Simulation summary

V5Tl [Cmmm]
functional: HSE06
formation energy per atom: 0.1 eV/atom